{"compound": "monoclinic CdMg2GeSe4", "space_group": "Cm, #8", "method": "LDA", "density of states within about 0.2 eV of the Fermi level [states/eV per atom]": 0.054}
{"compound": "Ge2Ga2S5", "space_group": "P-3m1", "system": "-1.2% biaxial strain in the (0001) plane", "method": "TASK", "density of states within about 0.2 eV of the Fermi level [states/eV per atom]": 0.099}
{"compound": "tetragonal CuSbAs2", "space_group": "I-42d, #122", "system": "+3% biaxial strain in the (001) plane, other dimensions held", "method": "r²SCAN", "density of states within about 0.2 eV of the Fermi level [states/eV per atom]": 0.118, "energy relative to the unstrained cell [meV/atom]": 18.39, "mean in-plane stress, positive in tension [GPa]": 3.863}
{"compound": "hexagonal scandium monotelluride (ScTe)", "space_group": "P63/mmc, #194", "system": "-0.75% biaxial strain in the (10-10) plane", "method": "optB88-vdW", "density of states within about 0.2 eV of the Fermi level [states/eV per atom]": 0.621, "energy relative to the unstrained cell [meV/atom]": 0.824, "mean in-plane stress, positive in tension [GPa]": -0.772}
{"compound": "cubic CoLaBa2O6", "space_group": "Fm-3m, #225", "system": "+1% biaxial strain in the (001) plane", "method": "vdW-DF2", "density of states within about 0.2 eV of the Fermi level [states/eV per atom]": 0.560, "spin polarisation near the Fermi level [%]": -99.65, "largest spin moment on one atom [μB]": 1.291}
{"compound": "SnGe2SeTe2", "space_group": "P-3m1", "method": "LDA", "density of states within about 0.2 eV of the Fermi level [states/eV per atom]": 0.021}
{"compound": "tetragonal Rh2CrCa", "space_group": "P4/mmm, #123", "system": "at 6 GPa", "method": "PBEsol+SOC", "density of states within about 0.2 eV of the Fermi level [states/eV per atom]": 0.791, "largest spin moment on one atom [μB]": 1.815, "largest orbital moment on one atom, in size [μB]": 0.026}
{"compound": "tetragonal CoCaGe", "space_group": "P4/nmm, #129", "system": "at 6 GPa", "method": "r²SCAN", "density of states within about 0.2 eV of the Fermi level [states/eV per atom]": 0.560, "shear modulus (Hill average) [GPa]": 55.25, "Young's modulus (Hill average) [GPa]": 140.3, "elastic constant C11 [GPa]": 196.3, "elastic constant C12 [GPa]": 62.99, "elastic constant C13 [GPa]": 68.78}
{"compound": "tetragonal AgTa", "space_group": "P4/nmm, #129", "system": "on the lattice of TaPd", "method": "HSEsol", "density of states within about 0.2 eV of the Fermi level [states/eV per atom]": 0.689, "mean Fermi velocity [10⁵ m/s]": 4.817}
{"compound": "tetragonal La4O3", "space_group": "I4/mmm, #139", "system": "-0.5% biaxial strain in the (001) plane", "method": "r²SCAN", "density of states within about 0.2 eV of the Fermi level [states/eV per atom]": 0.630, "energy relative to the unstrained cell [meV/atom]": 0.511, "mean in-plane stress, positive in tension [GPa]": -0.962}
{"compound": "orthorhombic InIr2B", "space_group": "Cmcm, #63", "system": "-1% uniaxial strain along [010]", "method": "GGA-PBEsol", "remark": "doubtful: the average over energy may be far from the value at the Fermi level itself, and can even change the other way", "density of states within about 0.2 eV of the Fermi level [states/eV per atom]": 0.312}
{"compound": "monoclinic Cr2Mo2C3", "space_group": "C2/m, #12", "method": "HSE", "density of states within about 0.2 eV of the Fermi level [states/eV per atom]": 0.439}
{"compound": "orthorhombic GaHf3N2", "space_group": "Immm, #71", "method": "GGA-PBEsol", "density of states within about 0.2 eV of the Fermi level [states/eV per atom]": 0.281}
{"compound": "tetragonal In5Cu", "space_group": "P4/mmm, #123", "system": "-1.5% biaxial strain in the (100) plane", "method": "GGA-PBEsol", "density of states within about 0.2 eV of the Fermi level [states/eV per atom]": 0.442, "energy relative to the unstrained cell [meV/atom]": 1.974, "mean in-plane stress, positive in tension [GPa]": -0.873}
{"compound": "LiGa6Al", "space_group": "P4/mmm", "system": "at 10 GPa", "method": "LDA", "density of states within about 0.2 eV of the Fermi level [states/eV per atom]": 0.307}
{"compound": "tetragonal tungsten phosphide (WP)", "space_group": "I41md, #109", "method": "LDA", "density of states within about 0.2 eV of the Fermi level [states/eV per atom]": 0.545, "mean Fermi velocity [10⁵ m/s]": 4.690}
{"compound": "cubic GaNiPtRh", "space_group": "F-43m, #216", "method": "LDA", "density of states within about 0.2 eV of the Fermi level [states/eV per atom]": 1.207, "mean Fermi velocity [10⁵ m/s]": 1.915, "spin polarisation near the Fermi level [%]": -47.58, "largest spin moment on one atom [μB]": 0.474, "magnetocrystalline anisotropy (positive for an easy axis) [meV/atom]": 0.000, "magnetocrystalline anisotropy per volume (positive for an easy axis) [MJ/m³]": 0.000}
{"compound": "orthorhombic InPd3Ag3Sb", "space_group": "Imm2, #44", "system": "+2.4% biaxial strain in the (010) plane", "method": "r²SCAN", "density of states within about 0.2 eV of the Fermi level [states/eV per atom]": 0.358, "energy relative to the unstrained cell [meV/atom]": 9.790, "mean in-plane stress, positive in tension [GPa]": 3.520}
{"compound": "trigonal In3Fe2", "space_group": "P-3m1, #164", "system": "+2% biaxial strain in the (0001) plane, other dimensions held", "method": "r²SCAN", "density of states within about 0.2 eV of the Fermi level [states/eV per atom]": 0.345, "spin polarisation near the Fermi level [%]": -33.76, "largest spin moment on one atom [μB]": 2.785, "energy relative to the unstrained cell [meV/atom]": 8.825, "mean in-plane stress, positive in tension [GPa]": 3.454}
{"compound": "orthorhombic Tl2Os", "space_group": "Fddd, #70", "method": "GGA-PBEsol", "density of states within about 0.2 eV of the Fermi level [states/eV per atom]": 0.674}
{"compound": "tetragonal TaSr2O4", "space_group": "I4/mmm, #139", "system": "+3% uniaxial strain along [100]", "method": "LDA", "density of states within about 0.2 eV of the Fermi level [states/eV per atom]": 0.355}
{"compound": "trigonal PtSnSSe3", "space_group": "P3m1, #156", "system": "+0.75% shear strain between [0001] and [11-20]", "method": "rev-vdW-DF2", "density of states within about 0.2 eV of the Fermi level [states/eV per atom]": 0.098, "energy relative to the unstrained cell [meV/atom]": 0.052, "shear stress [GPa]": 0.102}
{"compound": "Ge7C", "space_group": "Pmm2", "system": "+2% biaxial strain in the (010) plane", "method": "OFR2", "density of states within about 0.2 eV of the Fermi level [states/eV per atom]": 0.069}
{"compound": "MnP-type molybdenum monoarsenide", "system": "+6.75% shear strain between [001] and [010]", "method": "HSE", "density of states within about 0.2 eV of the Fermi level [states/eV per atom]": 0.384, "energy relative to the unstrained cell [meV/atom]": 16.63, "shear stress [GPa]": 4.689}